Calculated properties

1. low quartz (silica), As–F complex (As_{Si}–F_{O}), charge 0, C1 symmetry, local vibrational mode: the only one, mainly a stretch of Si-F, in a phonon gap: HSE06 at r2SCAN's lattice (remark: its lab check passed, but had no case like this) harmonic wavenumber 961 cm-1
2. H–Si(100)(2×1) with one Si–H bond per dimer atom, band of the antisymmetric Ru-C stretch of CH bonded to two C and Ru (mixed with the skeletal bend at CH bonded to two C and Ru; one mode per cell) at the reacting site after the step Si-H* + RuCp2 → Si-Ru(C5H5)* + CpH, cell area 1.2 nm²: rev-vdW-DF2 (remark: the product may have lower forms) harmonic wavenumber 373 cm-1